First-principles data

sX-LDA run on CsBiSTe (R3m), (11-20) surface, 6.5 Å film finished: calculated electronic band gap = 1.55 eV
DFT (PBEsol) run on ZrCoZn (No. 189) finished: density of electronic states g(E) within roughly 0.2 eV on either side of the Fermi level = 0.896 states/eV per atom, VRH shear modulus G = 39.91 GPa, Hill Young's modulus EH = 110.1 GPa, c11 = 195.0 GPa, c12 = 131.2 GPa, c13 = 139.9 GPa
DFT (r2SCAN) run on Mg₄Rh₂AuCu (No. 166), substitutional Cd impurity at the Mg site (CdMg) (14-fold site), 1-in-16 replacement finished: energy of substitution = 0.56 eV
r2SCAN+D3(BJ) run on IrNiSe4 (C2/m), neutral Se vacancy (next to 2 Ir and 1 Ni), 36-atom cell, from the pure elements finished: defect formation energy = 1.92 eV
hybrid DFT (HSE06) run on Ca₂Cu₃NiAs₄ (No. 115), neutral antisite Cu on the Ca sublattice (CuCa), vs. pure elements, 30 atoms/cell (remark: doubtful: it includes the strain energy of another functional's geometry) finished: defect formation energy = 3.56 eV
optB88-vdW run on wurtzite zinc sulphide, neutral Zn self-interstitial (Znᵢ), supercell of 36 atoms, under sulfur-rich conditions (remark: doubtful: it includes the strain energy of another functional's geometry) finished: defect formation energy = 5.35 eV
DFT (r2SCAN) run on Fe3Co4 (I4/mmm), neutral Co vacancy (14-fold site), 35-atom cell finished: average outward relaxation of the first-neighbor shell around the defect = -0.026 Å, largest displacement magnitude among host-lattice atoms = 0.062 Å
sX-LDA run on BaZrN₂, film with its surfaces parallel to the (100) planes, thickness of about 10 Å, with substitution of the outermost Ba by Ca finished: calculated electronic band gap = 1.76 eV
HSE12s run on La6Ag5Al, (010) film, about 8 Å thick ({110} on the underlying cubic axes), with Zn for the outermost Ag finished: calculated electronic band gap = 0.00 eV
TASK run on In₆TeO₁₂ (No. 148) finished: photon energy at which the absorption coefficient reaches 10 μm⁻¹ = 4.381 eV, optical reflectance for 589 nm light = 9.837 %, n at 589 nm = 1.914, extinction coefficient k at 589 nm = 0.000, n at 193 nm = 1.959, extinction coefficient k at 193 nm = 0.462
OFR2 run on MoFe₂Pt₃ (No. 123) (remark: doubtful: it includes the strain energy of another functional's geometry) finished: formation energy per atom = -0.25 eV atom⁻¹
r2SCAN+SOC run on MgHfPd₂ (No. 194), substitutional Au impurity at the Pd site (AuPd), 1-in-16 replacement (remark: doubtful: it includes the strain energy of another functional's geometry) finished: energy of substitution = 0.11 eV
hybrid DFT (HSE06) run on SrCu₃Ge₂ (No. 12), (1 0 0) slab, 21.3 Å thick layer finished: density of electronic states g(E) within roughly 0.2 eV on either side of the Fermi level = 0.374 states/eV per atom
hybrid DFT (HSE06) run on Ti₃W₄ (No. 166), (0001) slab, 19.0 Å thick layer finished: work function = 4.44 eV
DFT (r2SCAN) run on Zr₄InC₂Se (No. 187), substitutional Sn impurity at the Zr site (SnZr) (site 2 of 2), 1-in-16 replacement finished: lattice parameter a = 3.421 Å, c = 13.83 Å, ⟨d⟩ from the doped site to its 3 NNs = 2.487 Å, per-atom volume change ΔV/V0 = 0.177 %
hybrid DFT (HSE06) run on In₂GaAl₃P₆ (No. 156), substitutional Pb impurity at the In site (PbIn) (site 1 of 2), 1-in-6 replacement (remark: doubtful: it includes the strain energy of another functional's geometry) finished: energy of substitution = 1.97 eV